V2ZrCaO8 (I-4m2), substitutional fluorine on the oxygen site, 8i site at (0.32, 0, 0.06), under the growth conditions most favorable for the defect | r2SCAN with HSE06 band edges (remark: further charges may be stable) | formation energy at the VBM for charge state +1: -2.10 eV | formation energy at the VBM for charge state 0: 0.92 eV